First-principles data

r2SCAN+rVV10 gives polar o-Hf$_{0.5}$Zr$_{0.5}$O$_{2}$ with 12.5% of the cations replaced by Ga and 3.12% of the O sites left vacant as compensation ((001) film at +2% biaxial strain, one quasi-random Hf14Zr14Ga4O62 cell, single domain, axis 1 the long one and 3 along the polarization as counted from fluorite) (remark: not checked against measurements; the polar phase is strongly distorted) an elastic constant C$_{44}$ of 67 GPa, an elastic constant C$_{55}$ of 30 GPa and an elastic constant C$_{66}$ of 66 GPa.
HSE06 predicts that N on O's site in amorphous Ga-Zn oxide (Ga:Zn = 1:5) (mean over 5 sites with 4 Zn around the replaced O) (remark: a learned potential made the glass; not checked against measurements, and a related check on crystals missed; the RPA puts such levels lower in energy) has a (+/-) CTL below the CBM of 1.13 eV.
HSE06 (relaxed in HSE06) predicts that fluorine substituting for oxygen in amorphous indium zinc oxide with In:Zn = 2:1 (at an O site originally bonded to In at 2.11 Å, In at 2.14 Å, In at 2.16 Å, Zn at 2.39 Å, Fermi level at the conduction band minimum, against ½F2 and ½O2) (remark: a learned potential made the glass; not checked against measurements; one site in one model) has a formation energy at charge +1 of -2.04 eV.
HSE06 gives interstitial B in ScAl7N8 (space group Cm) (an ordered alloy) (remark: a lower state may be missing; the host's gap may be too narrow; this method missed its lab check) a (3+/2+) CTL above the VBM of 2.49 eV, a (3+/2+) CTL below the CBM of 2.89 eV, a (2+/+) CTL above the VBM of 2.97 eV, a (2+/+) CTL below the CBM of 2.40 eV, a (+/-) CTL above the VBM of 4.44 eV and a (+/-) CTL below the CBM of 0.94 eV.
r2SCAN + one-dimensional multiphonon theory with HSE06 coupling predicts that interstitial C in alpha-quartz SiO2 (space group P3221) (net spin 0 μB at charge 0 and 1 μB at charge -1) (remark: one vibration describes it poorly; such values missed their lab check badly, and real capture can be far faster) has a direct multiphonon-emission cross section for conduction-band electron capture at 300 K, q = 0 of 2.8e-18 cm².
r2SCAN predicts that Sn incorporated on the P sublattice in zinc-blende InP (space group F$\bar{4}$3m, no. 216) (charge -1) has a distance of the tin atom from its nominal lattice position of 0.01 Å.
HSE06 on r2SCAN geometries predicts that an O atom (bonded to 2 In and 1 Zn; 2.59 Å from the defect) at an O vacancy holding two H (charge 0; as two H on metals; the missing O was bonded to 4 In; nearest metals In at 2.1 Å, In at 2.3 Å, In at 2.3 Å, In at 2.5 Å and Zn at 3.5 Å) in InGaZnO$_{4}$ in a low-density amorphous state at 5.53 g/cm³ (remark: such values missed their lab check; a learned potential made the glass; the structure isn't a minimum in HSE06) has a NQCC C_Q for ¹⁷O of 4.86 MHz.
HSE06 gives a substitutional Ga atom in cubic diamond (C) (in its lowest form at each charge) a variation in defect formation energy with Fermi level at the top of the valence band, charge state -1, isotropic volume change of -1.5% of 481 meV, a variation in defect formation energy with Fermi level at the top of the valence band, charge state -1, isotropic volume change of +1.5% of -471 meV, an E$_{f}$(ε) − E$_{f}$(0) for charge state q = -1 with E$_{F}$ at the VBM, biaxial strain ε = -2% in the (001) plane, most favorable orientation of 989 meV, an E$_{f}$(ε) − E$_{f}$(0) for charge state q = -1 with E$_{F}$ at the VBM, biaxial strain ε = +2% in the (001) plane, most favorable orientation of -1354 meV, a strain-induced shift in formation energy for the lowest-energy defect orientation, uniaxial stress along [110], -1% strain, q = -1, E$_{F}$ = E$_{VBM}$ of 225 meV and a strain-induced shift in formation energy for the lowest-energy defect orientation, uniaxial stress along [110], +1% strain, q = -1, E$_{F}$ = E$_{VBM}$ of -338 meV.
transition-state theory on r2SCAN+rVV10 predicts that the reaction MoCl5 → MoCl4* + Cl* at a full inhibitor layer of bis(dimethylamino)dimethylsilane (bound by SiMe2(NMe2)2 → SiC4H12N* + C2H6N*; 1.3 per nm²), less one molecule per cell, on clean tungsten (110) surface (1.48 nm² cell, gas at 10 Pa) (remark: not checked against measurements; the product can fall back, so it assumes a further step that takes 1 s; with estimated vibrations) has a log10 of the site-normalized net reaction rate in s⁻¹ at 250 °C, with competing channels neglected of -0.7, a log10 of the site-normalized net reaction rate in s⁻¹ at 400 °C, with competing channels neglected of -0.3 and a log10 of the site-normalized net reaction rate in s⁻¹ at 550 °C, with competing channels neglected of -0.1.
HSE06 ΔSCF on r2SCAN+rVV10 geometries gives a C atom (bonded to H, C and 2 Co) of gaseous dicobalt hexacarbonyl tert-butylacetylene (CCTBA) (isolated molecule) a C 1s BE (vs. E$_{vac}$, one-point calibration to experiment) of 290.11 eV and an E$_{B}$(C 1s) − E$_{B}$(C 1s of C bonded to 4 H in gas-phase CH$_{4}$) of -0.73 eV.
r2SCAN+rVV10//rev-vdW-DF2 gives the reaction BBB* → B2* + B* on Ir(211) (remark: not checked against measurements) a reaction energy E$_{rxn}$, non-interacting separate adsorbates of -1.05 eV.
rev-vdW-DF2//r2SCAN+rVV10 gives the reaction O-H* + W(NtBu)2(NMe2)2 → O-W(NtBu)2(NMe2)* + HNMe2 (first ligand exchange) on hydroxyl-terminated α-Al$_{2}$O$_{3}$(0001), 15.3 bridging OH per nm² (1.37 nm² cell) (remark: not checked against measurements; other bonds change too) an energy change on going from the separated reactants to the separated products of -1.26 eV and an energy of reaction from isolated reactants to adsorbed products, before any product desorbs of -0.54 eV.
harmonic transition-state theory on rev-vdW-DF2 gives the elementary step *RhCl(PF3)2 + *BH2 → *Rh(PF3)2 + *BH2Cl on the Rh(211) surface (remark: this method missed its lab check on barriers; the barrier may be far too high, as the path may not begin at the reactant's lowest pose; the path may not begin at the reactant's pose; only an estimate, as no saddle converged; further bonds break past the saddle) a log10 of the reverse rate coefficient in s⁻¹ per surface site at 300 °C, for unit coverages of the reacting species of 7.5.
rev-vdW-DF2 with HSE06 band edges gives Cr incorporated on the Si sublattice in sinoite (Si$_{2}$ON$_{2}$) (with the pure elements as reservoirs) (remark: not checked against measurements) a formation energy (E$_{F}$ = E$_{g}$/2) of 3.10 eV and a thermodynamically stable charge state at E$_{F}$ = E$_{VBM}$ + E$_{g}$/2 of 0.00 e.
r2SCAN-D4//ωB97X-D3(BJ) gives gaseous NiO2 (name: nickel dioxide) (remark: not checked against measurements; a ground state's spin is unsure) a vertical ionization energy of 10.96 eV, an EA_v of 3.35 eV and an AEA of 3.50 eV.
r2SCAN ΔSCF on r2SCAN+rVV10 geometries predicts that a C atom (bonded to O and 2 C, and to Ge of the surface) of intact adsorbed acetylacetone (enol) on bare Ge(100), with buckled dimers (p(2×2)) (coverage 0.78 per nm²) has a C 1s core-level binding energy (CLBE, from the surface's pre-adsorption vacuum level, aligned to one measured peak) of 290.29 eV.